Relaxed structures from a DFT study of N on Te's site in Bi3SbTe6 (R-3m)

They can include metastable forms and reference structures, such as a clean host or a free molecule. Learned potentials proposed many of the starting structures, and made any amorphous part.

A periodic cell (Bi18NSb6Te35, charge -1), relaxed in r2SCAN+rVV10:
60
Lattice="-4.3691 -2.5225 -10.4233 8.7383 5.045 -10.4233 0 -15.1351 0" pbc="T T T"
Sb 4.363 -7.582 -18.847
Bi 4.375 -0.015 -18.832
Te 4.395 -10.048 -17.116
Te 2.241 -6.354 -17.086
Te 4.384 -2.529 -17.051
Te 2.155 1.242 -17.123
Te 0.081 -12.7 -14.196
Te 2.313 -8.868 -14.202
Te 6.447 -8.855 -14.191
Te 4.375 -5.085 -14.207
Te 0.015 -5.048 -14.238
Te 2.148 -1.151 -14.193
Te 6.585 -1.13 -14.197
N 4.375 2.526 -13.259
Bi 2.535 -11.556 -12.524
Bi -2.124 -11.365 -12.488
Bi 0.07 -7.595 -12.506
Sb 4.391 -7.556 -12.511
Bi -2.216 -3.815 -12.492
Bi 2.207 -3.728 -12.488
Bi 6.563 -3.711 -12.504
Sb -0.007 -0.004 -12.518
Bi 4.363 0.403 -12.525
Bi 6.213 3.588 -12.505
Te -2.21 -13.87 -10.454
Te -2.158 -6.324 -10.459
Te 6.552 -6.276 -10.459
Te -0.005 -2.553 -10.455
Te 8.685 5.012 -10.47
Te -4.348 -10.105 -10.447
Te 0.048 -10.128 -10.443
Te 4.361 -10.043 -10.376
Te 2.185 -6.284 -10.446
Te 4.361 -2.465 -10.443
Te 2.132 1.231 -10.365
Te 6.59 1.226 -10.379
Bi -2.215 -1.282 -8.457
Bi -0.033 -12.624 -8.377
Bi -2.171 -8.851 -8.429
Bi 2.162 -8.812 -8.369
Bi 6.547 -8.818 -8.41
Sb -0.014 -5.045 -8.422
Bi 4.358 -5.022 -8.429
Bi 2.16 -1.286 -8.377
Bi 6.559 -1.291 -8.366
Sb 4.352 2.511 -8.383
Te -2.256 -11.375 -6.671
Te 2.224 -11.377 -6.666
Te -0.013 -7.501 -6.664
Te -2.134 -3.787 -6.689
Te 2.128 -3.835 -6.669
Te 4.368 0.045 -6.661
Te 4.374 -7.554 -6.634
Te -0.034 -0.024 -6.626
Te 0.004 -10.076 -3.814
Te 2.155 -6.285 -3.782
Te -0.078 -2.601 -3.769
Te 2.209 1.273 -3.782
Bi -0.04 -12.626 -2.068
Sb 0.023 -5.032 -2.087

A periodic cell (Bi18NSb6Te35, charge +1), relaxed in r2SCAN+rVV10 with forces of up to 0.15 eV/Å left:
60
Lattice="-4.3691 -2.5225 -10.4233 8.7383 5.045 -10.4233 0 -15.1351 0" pbc="T T T"
Te 4.371 -5.015 -20.809
Sb 4.348 -7.27 -19.011
Bi 4.363 0.013 -18.889
Te 2.099 -13.892 -17.18
Te 2.256 -6.243 -17.172
Te 4.335 -2.422 -17.03
Te 4.666 2.65 -15.169
Te 4.419 -5.066 -14.281
Te 0.061 -5.04 -14.294
Te 0.041 -12.654 -14.238
Te 2.376 -8.913 -14.197
Te 6.497 -8.712 -14.244
Te 2.131 -1.122 -14.205
Te 6.532 -1.058 -14.183
N 4.009 -12.627 -13.122
Bi 6.262 -11.484 -12.895
Bi 2.27 -3.757 -12.601
Bi 6.563 -3.678 -12.573
Sb -0.035 -15.097 -12.515
Bi -2.155 -11.325 -12.521
Bi 0.085 -7.583 -12.542
Sb 4.436 -7.529 -12.511
Bi -2.153 -3.765 -12.541
Bi 2.179 -11.481 -12.42
Bi 4.222 0.302 -12.382
Te -2.176 -13.809 -10.481
Te -2.137 -6.29 -10.492
Te 2.224 -6.258 -10.489
Te 6.556 -6.214 -10.499
Te 0.028 -2.486 -10.459
Te 6.56 1.322 -10.454
Te -0.037 -10.021 -10.365
Te 4.462 -9.997 -10.37
Te 4.335 -2.439 -10.426
Te 2.076 -13.88 -10.334
Bi -2.069 -1.391 -8.619
Bi 6.451 -8.872 -8.532
Sb 0.118 -5.098 -8.527
Sb 4.317 -12.626 -8.384
Bi 2.18 -8.795 -8.364
Bi -2.151 -8.694 -8.37
Bi 4.394 -4.999 -8.436
Bi 6.509 -1.119 -8.383
Bi -0.086 -12.565 -8.346
Bi 2.196 -1.264 -8.331
Te -2.011 -3.814 -6.845
Te -0.109 -15.15 -6.668
Te -2.302 -11.264 -6.697
Te 2.215 -11.347 -6.665
Te 4.41 -7.542 -6.664
Te 0.03 -7.435 -6.656
Te 2.168 -3.839 -6.688
Te 4.342 0.117 -6.625
Te 0.076 -2.545 -3.862
Te 2.215 -13.804 -3.796
Te 0.025 -10.02 -3.846
Te 2.164 -6.249 -3.815
Sb 0.006 -4.916 -2.196
Bi -0.007 -12.572 -2.041
Te -0.071 -0.051 -0.185

A periodic cell (Bi18NSb6Te35, charge +3), relaxed in r2SCAN+rVV10 with forces of up to 0.21 eV/Å left:
60
Lattice="-4.3691 -2.5225 -10.4233 8.7383 5.045 -10.4233 0 -15.1351 0" pbc="T T T"
Sb 4.406 -7.31 -19.021
Bi 4.279 0.03 -18.803
Te 2.004 -13.948 -17.202
Te 2.295 -6.291 -17.135
Te 4.374 -2.499 -17.048
Te 4.461 -11.969 -15.407
Te 4.402 -5.07 -14.276
Te -0.001 -5.029 -14.274
Te 0.075 -12.668 -14.241
Te 2.353 -8.877 -14.225
Te 6.465 -8.781 -14.191
Te 2.144 -1.16 -14.239
Te 6.577 -1.144 -14.231
N 4.415 -12.527 -13.394
Bi -2.135 -11.307 -12.563
Sb 4.459 -7.537 -12.571
Bi 2.263 -3.731 -12.62
Sb 0.015 -15.108 -12.529
Bi 2.322 -11.478 -12.507
Bi 0.013 -7.57 -12.522
Bi -2.192 -3.78 -12.547
Bi 6.57 -3.703 -12.546
Bi 4.36 0.275 -12.524
Bi 6.371 -11.437 -12.429
Te -2.17 -13.836 -10.484
Te 0.102 -10.095 -10.504
Te 8.655 -10.12 -10.51
Te -2.172 -6.318 -10.51
Te 6.531 -6.255 -10.474
Te 4.355 -2.396 -10.524
Te 2.122 1.222 -10.472
Te -4.334 -10.103 -10.399
Te -0.042 -2.504 -10.409
Te 6.568 1.251 -10.448
Te 4.371 -10.016 -10.34
Te 2.118 -6.222 -10.335
Bi 6.411 -8.88 -8.567
Bi -2.03 -1.223 -8.626
Sb 0.179 -5.124 -8.511
Bi -0.004 -12.575 -8.409
Bi -2.151 -8.718 -8.39
Bi 4.435 -5.012 -8.395
Bi 2.228 -1.26 -8.378
Sb 4.286 2.453 -8.39
Bi 2.148 -8.823 -8.294
Bi 6.522 -1.219 -8.343
Te -0.037 -15.124 -6.688
Te -2.245 -11.32 -6.739
Te 2.149 -3.815 -6.696
Te 2.224 -11.394 -6.644
Te 0.015 -7.457 -6.643
Te 4.397 -7.531 -6.649
Te 4.35 0.062 -6.628
Te -2.521 -3.557 -6.425
Te 2.206 -13.832 -3.807
Te 0.014 -10.054 -3.842
Te 2.163 -6.248 -3.831
Te -0.068 -2.532 -3.813
Sb 0.011 -4.928 -2.182
Bi -0.002 -12.576 -2.085

A periodic cell (Bi18NSb6Te35, charge +3, atomic moments summing to 1.2 μB), relaxed in r2SCAN+rVV10 with forces of up to 0.32 eV/Å left:
60
Lattice="-4.3691 -2.5225 -10.4233 8.7383 5.045 -10.4233 0 -15.1351 0" pbc="T T T"
Sb 4.37 -7.3 -19.036
Bi 4.376 0.001 -18.888
Te 2.121 -13.888 -17.167
Te 2.266 -6.286 -17.151
Te 4.37 -2.465 -17.045
Te 4.392 -12.29 -15.319
Te 4.402 -5.072 -14.283
Te 0.017 -5.014 -14.294
Te 0.073 -12.651 -14.231
Te 2.342 -8.869 -14.217
Te 6.422 -8.811 -14.204
Te 2.165 -1.124 -14.208
Te 6.569 -1.102 -14.231
N 4.317 -12.547 -13.287
Bi -2.181 -3.778 -12.561
Bi 2.266 -3.765 -12.602
Bi 6.571 -3.707 -12.575
Sb -0.005 -15.099 -12.534
Bi 2.254 -11.438 -12.461
Bi -2.15 -11.316 -12.536
Bi 0.065 -7.566 -12.548
Sb 4.414 -7.513 -12.529
Bi 6.376 -11.407 -12.42
Bi 4.351 0.233 -12.439
Te 8.643 -10.126 -10.555
Te -2.187 -13.827 -10.511
Te 0.068 -10.067 -10.487
Te -2.149 -6.306 -10.491
Te 6.531 -6.224 -10.504
Te 4.351 -2.398 -10.501
Te 2.171 -13.857 -10.384
Te -4.346 -10.081 -10.395
Te 2.182 -6.237 -10.444
Te -0.019 -2.502 -10.43
Te 6.564 1.274 -10.415
Te 4.394 -9.987 -10.331
Bi -2.02 -1.319 -8.602
Bi 6.424 -8.847 -8.547
Sb 0.067 -5.097 -8.481
Bi -0.044 -12.567 -8.393
Bi -2.17 -8.715 -8.361
Bi 4.372 -5.019 -8.41
Bi 2.212 -1.275 -8.353
Sb 4.287 2.475 -8.385
Bi 2.127 -8.777 -8.317
Bi 6.513 -1.2 -8.336
Te -2.101 -3.783 -6.765
Te -0.073 -15.129 -6.688
Te 2.209 -11.363 -6.665
Te -2.268 -11.321 -6.731
Te 4.383 -7.522 -6.656
Te 2.131 -3.814 -6.682
Te -0.004 -7.44 -6.624
Te 4.344 0.095 -6.622
Te 0.017 -10.051 -3.857
Te 2.228 -13.8 -3.79
Te 2.163 -6.24 -3.834
Te -0.071 -2.518 -3.827
Sb 0.02 -4.924 -2.215
Bi -0.033 -12.569 -2.075

A periodic cell (Bi18NSb6Te35, atomic moments summing to 0.6 μB), relaxed in r2SCAN+rVV10 with forces of up to 0.19 eV/Å left:
60
Lattice="-4.3691 -2.5225 -10.4233 8.7383 5.045 -10.4233 0 -15.1351 0" pbc="T T T"
Te 4.382 -5.04 -20.807
Sb 4.364 -7.311 -18.993
Bi 4.38 -0.011 -18.9
Te 2.142 -13.896 -17.18
Te 2.26 -6.26 -17.183
Te 4.343 -2.458 -17.049
Te 4.524 -12.073 -15.271
Te 0.062 -5.043 -14.291
Te 0.061 -12.663 -14.207
Te 2.396 -8.929 -14.17
Te 6.542 -8.663 -14.243
Te 4.381 -5.066 -14.231
Te 2.133 -1.142 -14.22
Te 6.54 -1.071 -14.215
N 4.063 -12.66 -13.237
Bi 6.248 -11.417 -12.953
Sb -0.02 -15.116 -12.481
Bi -2.142 -11.323 -12.506
Bi 0.119 -7.575 -12.545
Sb 4.402 -7.496 -12.463
Bi -2.153 -3.768 -12.541
Bi 2.195 -3.721 -12.516
Bi 6.525 -3.688 -12.542
Bi 4.258 0.286 -12.476
Bi 2.252 -11.506 -12.408
Te -2.148 -13.828 -10.457
Te -2.13 -6.307 -10.5
Te 2.239 -6.284 -10.512
Te 6.58 -6.225 -10.5
Te 6.563 1.316 -10.467
Te 0.004 -10.049 -10.383
Te 4.476 -10.015 -10.375
Te -0.044 -2.491 -10.438
Te 4.333 -2.451 -10.439
Te 2.113 -13.903 -10.349
Bi -2.28 -16.441 -8.478
Bi 6.544 -8.879 -8.521
Sb 0.026 -5.074 -8.466
Bi -0.066 -12.582 -8.369
Sb 4.328 -12.628 -8.388
Bi 2.215 -8.795 -8.377
Bi -2.141 -8.718 -8.383
Bi 4.392 -5.007 -8.448
Bi 6.502 -1.125 -8.413
Bi 2.135 -1.285 -8.332
Te -2.061 -3.819 -6.786
Te -0.12 -15.155 -6.658
Te -2.286 -11.276 -6.705
Te 2.24 -11.349 -6.667
Te 4.456 -7.555 -6.679
Te 0.036 -7.457 -6.657
Te 2.159 -3.852 -6.685
Te 4.333 0.096 -6.643
Te 0.049 -2.566 -3.875
Te 2.238 -13.815 -3.794
Te 0.024 -10.018 -3.822
Te 2.175 -6.265 -3.808
Sb 0.007 -4.931 -2.188
Bi 0.002 -12.558 -2.056
Te -0.07 -0.063 -0.186

A periodic cell (Bi18NSb6Te35, charge +2, atomic moments summing to 0.6 μB), relaxed in r2SCAN+rVV10 with forces of up to 0.25 eV/Å left:
60
Lattice="-4.3691 -2.5225 -10.4233 8.7383 5.045 -10.4233 0 -15.1351 0" pbc="T T T"
Sb 4.359 -7.299 -19.031
Bi 4.379 -0.005 -18.905
Te 2.093 -13.902 -17.166
Te 2.256 -6.277 -17.152
Te 4.358 -2.445 -17.043
Te 4.409 2.542 -15.33
Te 4.407 -5.056 -14.295
Te 0.024 -5.02 -14.3
Te 0.094 -12.638 -14.224
Te 2.358 -8.867 -14.22
Te 6.432 -8.804 -14.225
Te 2.155 -1.121 -14.201
Te 6.555 -1.09 -14.208
N 4.287 -12.516 -13.213
Bi 0.08 -7.573 -12.556
Bi -2.19 -3.771 -12.569
Bi 2.258 -3.754 -12.593
Bi 6.573 -3.71 -12.571
Sb -0.001 -15.083 -12.522
Bi 2.315 -11.426 -12.454
Bi -2.132 -11.326 -12.527
Sb 4.421 -7.489 -12.534
Bi 6.332 -11.38 -12.439
Bi 4.326 0.298 -12.439
Te 8.652 -10.121 -10.556
Te -2.192 -13.829 -10.502
Te -2.152 -6.299 -10.487
Te 2.215 -6.252 -10.491
Te 6.542 -6.223 -10.505
Te -0.02 -2.497 -10.462
Te 4.346 -2.392 -10.479
Te 2.133 -13.856 -10.382
Te -4.35 -10.083 -10.389
Te 0.031 -10.051 -10.436
Te 6.564 1.287 -10.412
Te 4.426 -9.956 -10.335
Bi -2.037 -1.357 -8.557
Bi 6.462 -8.871 -8.468
Sb 0.082 -5.089 -8.525
Bi -0.071 -12.567 -8.383
Sb 4.272 -12.646 -8.405
Bi -2.161 -8.716 -8.375
Bi 4.378 -5.008 -8.428
Bi 2.201 -1.27 -8.362
Bi 2.13 -8.774 -8.322
Bi 6.508 -1.184 -8.347
Te -2.028 -3.816 -6.819
Te -0.082 -15.137 -6.666
Te 2.207 -11.351 -6.668
Te -2.286 -11.307 -6.719
Te 4.382 -7.52 -6.65
Te 2.134 -3.812 -6.693
Te 0.002 -7.429 -6.639
Te 4.332 0.107 -6.639
Te 0.027 -10.04 -3.857
Te 2.231 -13.799 -3.793
Te 2.162 -6.243 -3.831
Te -0.08 -2.522 -3.831
Sb 0.009 -4.922 -2.222
Bi -0.036 -12.575 -2.08

A periodic cell (Bi18NSb6Te35, charge +2, atomic moments summing to 1.8 μB), relaxed in r2SCAN+rVV10 with forces of up to 0.29 eV/Å left:
60
Lattice="-4.3691 -2.5225 -10.4233 8.7383 5.045 -10.4233 0 -15.1351 0" pbc="T T T"
Sb 4.374 -7.355 -19.019
Bi 4.374 -0.014 -18.894
Te 2.156 -13.868 -17.154
Te 2.273 -6.303 -17.161
Te 4.378 -2.48 -17.054
Te 4.337 -12.115 -15.416
Te 0.013 -5.017 -14.283
Te 0.091 -12.652 -14.216
Te 2.343 -8.876 -14.214
Te 6.42 -8.813 -14.201
Te 4.369 -5.072 -14.238
Te 2.168 -1.134 -14.225
Te 6.568 -1.11 -14.238
N 4.316 -12.523 -13.377
Bi 0.063 -7.569 -12.551
Bi -2.184 -3.773 -12.553
Sb 0.009 -15.091 -12.524
Bi -2.134 -11.327 -12.523
Sb 4.397 -7.52 -12.497
Bi 2.224 -3.73 -12.546
Bi 6.548 -3.713 -12.55
Bi 4.357 0.281 -12.515
Bi 2.33 -11.423 -12.449
Bi 6.368 -11.399 -12.45
Te 8.64 -10.138 -10.556
Te -2.178 -13.843 -10.514
Te 0.069 -10.074 -10.475
Te -2.149 -6.312 -10.492
Te 6.541 -6.232 -10.505
Te 4.342 -2.39 -10.496
Te 2.17 -13.867 -10.394
Te -4.35 -10.115 -10.389
Te 2.174 -6.249 -10.447
Te -0.074 -2.484 -10.4
Te 6.561 1.264 -10.432
Te 4.438 -10.005 -10.337
Bi 6.566 -8.82 -8.476
Sb 0.044 -5.078 -8.463
Bi -2.168 -1.29 -8.504
Bi -0.045 -12.576 -8.399
Sb 4.302 -12.65 -8.394
Bi -2.157 -8.744 -8.382
Bi 4.38 -5.011 -8.43
Bi 2.168 -1.274 -8.356
Bi 2.176 -8.78 -8.336
Bi 6.516 -1.206 -8.35
Te -0.101 -15.133 -6.675
Te 2.224 -11.37 -6.678
Te -2.272 -11.329 -6.727
Te 4.423 -7.523 -6.666
Te -2.135 -3.783 -6.743
Te 2.132 -3.818 -6.688
Te 0.013 -7.461 -6.646
Te 4.34 0.094 -6.638
Te 2.226 -13.808 -3.798
Te 0.01 -10.059 -3.845
Te 2.163 -6.253 -3.837
Te -0.07 -2.539 -3.827
Sb 0.018 -4.946 -2.209
Bi -0.018 -12.57 -2.086

A periodic cell (Bi18NSb6Te35, charge -1), relaxed in r2SCAN+rVV10:
60
Lattice="-4.3691 -2.5225 -10.4233 8.7383 5.045 -10.4233 0 -15.1351 0" pbc="T T T"
Te 4.366 -5.093 -20.824
Bi 4.355 0.322 -19.406
Sb 4.345 -7.574 -18.783
Te 4.354 -2.361 -17.155
Te 2.209 1.202 -17.213
Te 2.241 -6.361 -17.068
Te 4.395 -10.045 -17.033
Te 0.036 -12.706 -14.165
Te 2.305 -8.831 -14.191
Te 4.356 -5.119 -14.175
Te -0.103 -4.999 -14.179
Te 6.596 -1.273 -14.199
Te 2.082 -1.248 -14.214
Te 4.476 2.568 -14.167
Te 6.551 -8.856 -14.116
Bi 0.046 -7.495 -12.568
Bi 4.351 0.066 -12.567
Bi 2.285 -11.371 -12.479
Bi 2.109 -3.805 -12.515
Bi -2.131 -11.355 -12.432
Sb 4.417 -7.561 -12.45
Bi 6.528 -3.782 -12.418
Sb -0.005 -0.006 -12.439
Bi -2.577 -3.706 -12.07
Bi 6.932 3.873 -12.084
Te 6.512 1.151 -10.45
Te -2.18 -13.879 -10.425
Te 0.01 -10.092 -10.407
Te 4.404 -10.097 -10.374
Te -2.137 -6.413 -10.449
Te 2.195 -6.335 -10.441
Te 6.555 -6.31 -10.407
Te -0.02 -2.544 -10.391
Te 4.355 -2.537 -10.415
Te 2.181 1.234 -10.437
Bi -0.021 -12.58 -8.44
Bi 2.174 -8.846 -8.391
Sb -0.01 -5.049 -8.415
Bi 4.368 -5.009 -8.437
Bi 2.175 -1.272 -8.398
Sb 4.37 2.518 -8.388
Bi -2.265 -8.817 -8.315
Bi 6.509 -8.81 -8.302
Bi -2.144 -1.243 -8.321
Bi 6.595 -1.241 -8.315
Te -2.191 -3.842 -6.803
Te 2.24 -11.411 -6.671
Te 0.001 -7.527 -6.664
Te 2.121 -3.831 -6.684
Te -2.244 -11.417 -6.641
Te 4.396 -7.589 -6.612
Te -0.03 -0.025 -6.626
Te 4.354 0.05 -6.645
Te 0.01 -10.12 -3.779
Te 2.148 -6.319 -3.782
Te -0.032 -2.631 -3.721
Te 2.188 1.224 -3.671
Bi 0.017 -12.566 -2.089
Sb -0.001 -5.081 -2.074
N 0 -0.676 -0.312

A periodic cell (Bi18NSb6Te35, charge +1), relaxed in r2SCAN+rVV10 with forces of up to 0.12 eV/Å left:
60
Lattice="-4.3691 -2.5225 -10.4233 8.7383 5.045 -10.4233 0 -15.1351 0" pbc="T T T"
Sb 4.384 -7.588 -18.841
Bi 4.361 -0.077 -18.598
Te 2.263 -6.347 -17.08
Te 4.376 -9.958 -17.009
Te 4.383 -2.542 -16.985
Te 2.056 1.185 -17.011
Te 4.327 2.472 -14.295
Te 0.028 -12.66 -14.153
Te -0.017 -5.021 -14.198
Te 2.227 -8.761 -14.098
Te 4.347 -5.134 -14.111
Te 2.168 -1.259 -14.145
Te 6.632 -1.257 -14.139
Te 6.506 -8.803 -14.029
Bi -2.166 -3.746 -12.632
Bi -2.195 -11.378 -12.486
Bi 2.26 -11.371 -12.485
Bi 6.628 -3.828 -12.472
Bi 4.408 0.029 -12.481
N 7.683 -9.484 -12.446
Bi -0.011 -7.553 -12.377
Sb 4.367 -7.563 -12.381
Bi 2.188 -3.77 -12.384
Sb 0.094 0.004 -12.421
Bi 6.64 3.658 -12.406
Te -2.165 -13.932 -10.377
Te -4.362 -10.105 -10.418
Te 0.013 -10.097 -10.385
Te 4.429 -10.106 -10.378
Te 6.592 -6.366 -10.396
Te -2.23 -6.236 -10.393
Te -0.069 -2.504 -10.423
Te 4.383 -2.528 -10.395
Te 2.196 1.248 -10.413
Te 6.594 1.26 -10.351
Te 2.122 -6.28 -10.344
Bi 2.17 -8.86 -8.392
Bi -2.152 -8.813 -8.446
Sb 0.007 -5.066 -8.411
Bi 4.405 -5.048 -8.408
Bi 2.182 -1.312 -8.421
Bi 6.551 -1.3 -8.359
Sb 4.356 2.495 -8.388
Bi 0.014 -12.604 -8.337
Bi 6.473 -8.822 -8.262
Bi -2.131 -1.247 -8.156
Te -2.235 -11.357 -6.688
Te 0.024 -7.484 -6.686
Te 2.167 -3.85 -6.696
Te 4.364 0.024 -6.677
Te 2.233 -11.376 -6.629
Te 4.382 -7.582 -6.59
Te -2.123 -3.828 -6.532
Te 0.012 -0.009 -6.524
Te 0.047 -10.006 -3.859
Te 0.006 -2.682 -3.806
Te 2.345 1.343 -3.812
Te 2.155 -6.276 -3.713
Bi 0.143 -12.625 -1.99
Sb 0.043 -5.074 -2.004

A periodic cell (Bi18NSb6Te35, charge -3), relaxed in r2SCAN+rVV10:
60
Lattice="-4.3691 -2.5225 -10.4233 8.7383 5.045 -10.4233 0 -15.1351 0" pbc="T T T"
Te 4.362 -5.091 -20.814
Bi 4.354 1.356 -19.591
Sb 4.354 -7.563 -18.802
Te 2.239 1.093 -17.194
Te 2.229 -6.357 -17.088
Te 4.337 -2.529 -16.963
Te 4.377 -9.965 -16.875
Te 6.525 -8.803 -14.163
Te -0.018 -5.072 -14.228
Te 2.128 -1.236 -14.156
Te 4.39 2.499 -14.215
Te 0.047 -12.675 -14.143
Te 2.217 -8.786 -14.109
Te 4.349 -5.156 -14.144
Te 6.603 -1.337 -14.143
Bi 2.116 -3.786 -12.462
Bi -2.464 -3.743 -12.465
Bi -2.212 -11.462 -12.425
Bi 2.28 -11.334 -12.428
Sb 4.372 -7.572 -12.433
Bi -0.1 -7.49 -12.397
Bi 6.608 -3.925 -12.425
Sb 0.032 -0.003 -12.448
Bi 4.473 0.051 -12.413
Bi 6.821 3.811 -12.44
Te -2.19 -13.932 -10.36
Te 0.011 -10.101 -10.386
Te 4.506 -10.104 -10.368
Te -2.279 -6.271 -10.441
Te 2.176 -6.328 -10.423
Te 4.356 -2.553 -10.399
Te -0.132 -2.535 -10.418
Te 2.181 1.236 -10.44
Te 6.619 1.274 -10.43
Te 6.568 -6.395 -10.347
Sb -0.072 -5.055 -8.466
Sb 4.434 2.524 -8.462
Bi 0.005 -12.626 -8.396
Bi 2.203 -8.84 -8.36
Bi 4.369 -5.101 -8.376
Bi 2.166 -1.292 -8.426
Bi -2.293 -8.764 -8.292
Bi 6.622 -1.214 -8.282
Bi -2.271 -16.367 -8.173
Bi 6.714 -8.875 -8.199
Te -2.25 -3.893 -6.777
Te -2.221 -11.367 -6.683
Te 2.294 -11.397 -6.692
Te -0.013 -7.509 -6.672
Te 2.092 -3.847 -6.736
Te 4.353 0.044 -6.683
Te 0.071 0.021 -6.557
Te 4.307 -7.556 -6.527
Te -0.051 -2.736 -3.901
Te 2.229 -13.84 -3.768
Te 2.118 -6.35 -3.733
Te 0.023 -10.306 -3.649
Sb 0.015 -5.101 -2.059
Bi 0.029 -13.196 -1.745
N 0.015 -0.29 -1.009

A periodic cell (Bi18NSb6Te35, charge -2, atomic moments summing to 0.6 μB), relaxed in r2SCAN+rVV10:
60
Lattice="-4.3691 -2.5225 -10.4233 8.7383 5.045 -10.4233 0 -15.1351 0" pbc="T T T"
Te 4.366 -5.08 -20.821
Bi 4.349 1.104 -19.631
Sb 4.353 -7.569 -18.805
Te 2.231 1.131 -17.186
Te 2.234 -6.349 -17.088
Te 4.348 -2.497 -16.968
Te 4.381 -9.985 -16.929
Te 6.531 -8.796 -14.155
Te -0.017 -5.053 -14.22
Te 6.609 -1.32 -14.156
Te 2.135 -1.224 -14.156
Te 4.396 2.515 -14.212
Te 0.04 -12.693 -14.145
Te 2.223 -8.792 -14.115
Te 4.35 -5.15 -14.149
Bi 2.133 -3.783 -12.455
Bi 4.446 0.065 -12.458
Bi -2.222 -11.46 -12.436
Bi 2.26 -11.341 -12.426
Sb 4.375 -7.562 -12.434
Bi -0.065 -7.489 -12.439
Bi 6.608 -3.907 -12.433
Bi -2.448 -3.735 -12.448
Sb 0.032 0.002 -12.427
Bi 6.815 3.83 -12.431
Te -2.187 -13.928 -10.37
Te 0.007 -10.098 -10.385
Te 4.478 -10.107 -10.372
Te 6.562 -6.376 -10.362
Te -2.27 -6.266 -10.419
Te 2.179 -6.328 -10.428
Te -0.102 -2.543 -10.412
Te 4.362 -2.539 -10.39
Te 2.19 1.232 -10.432
Te 6.642 1.296 -10.417
Bi -0.006 -12.609 -8.411
Bi 2.166 -8.861 -8.396
Sb -0.058 -5.06 -8.448
Bi 4.374 -5.056 -8.408
Bi 2.19 -1.301 -8.418
Sb 4.418 2.531 -8.432
Bi -2.298 -8.763 -8.278
Bi 6.634 -1.207 -8.266
Bi -2.197 -16.373 -8.199
Bi 6.571 -8.838 -8.195
Te -2.242 -3.89 -6.787
Te -2.228 -11.375 -6.682
Te 2.274 -11.404 -6.686
Te 0.002 -7.522 -6.661
Te 2.111 -3.85 -6.716
Te 4.36 0.047 -6.661
Te 4.347 -7.575 -6.561
Te 0.026 0.003 -6.572
Te -0.049 -2.713 -3.889
Te 2.218 -13.839 -3.74
Te 2.127 -6.352 -3.741
Te 0.016 -10.327 -3.629
Sb 0.006 -5.095 -2.074
Bi 0.021 -13.188 -1.709
N 0.016 -0.309 -0.926

A periodic cell (Bi18NSb6Te35, atomic moments summing to 0.5 μB), relaxed in r2SCAN+rVV10:
60
Lattice="-4.3691 -2.5225 -10.4233 8.7383 5.045 -10.4233 0 -15.1351 0" pbc="T T T"
Sb 4.38 -7.592 -18.839
Bi 4.365 0.156 -18.714
Te 2.264 -6.346 -17.068
Te 4.369 -9.971 -17.001
Te 4.385 -2.464 -17.042
Te 2.059 1.188 -16.999
Te 4.333 2.489 -14.268
Te -0.029 -5.009 -14.17
Te 0.03 -12.655 -14.149
Te 2.217 -8.765 -14.097
Te 6.518 -8.796 -14.057
Te 4.345 -5.108 -14.138
Te 2.173 -1.262 -14.139
Te 6.632 -1.26 -14.137
Bi -2.177 -3.745 -12.577
Bi -2.193 -11.379 -12.471
Bi 2.252 -11.363 -12.458
Bi 6.621 -3.828 -12.464
Bi 4.415 0.03 -12.463
N 7.658 -9.474 -12.437
Bi -0.015 -7.558 -12.359
Sb 4.37 -7.547 -12.421
Bi 2.196 -3.765 -12.364
Sb 0.08 -0.003 -12.439
Bi 6.647 3.66 -12.363
Te -2.172 -13.936 -10.371
Te -4.361 -10.113 -10.407
Te 0.009 -10.093 -10.389
Te 4.432 -10.099 -10.381
Te 6.585 -6.363 -10.393
Te -2.229 -6.251 -10.373
Te -0.063 -2.51 -10.417
Te 4.393 -2.53 -10.404
Te 2.198 1.246 -10.408
Te 2.131 -6.285 -10.338
Te 6.602 1.245 -10.344
Bi 2.199 -8.861 -8.381
Bi -2.178 -8.793 -8.406
Sb 0.012 -5.073 -8.407
Bi 4.421 -5.069 -8.387
Bi 2.163 -1.312 -8.403
Sb 4.363 2.491 -8.393
Bi 0.002 -12.629 -8.332
Bi 6.628 -8.922 -8.336
Bi 6.582 -1.275 -8.334
Bi -2.285 -1.346 -8.228
Te -2.238 -11.376 -6.678
Te 0.03 -7.487 -6.677
Te 2.166 -3.851 -6.691
Te 4.363 0.03 -6.672
Te 2.235 -11.391 -6.637
Te 4.441 -7.615 -6.645
Te -0.039 -0.041 -6.599
Te -2.128 -3.831 -6.523
Te 0.049 -10.011 -3.853
Te 0.009 -2.674 -3.784
Te 2.32 1.326 -3.796
Te 2.166 -6.285 -3.72
Bi 0.128 -12.627 -1.97
Sb 0.049 -5.078 -2.015
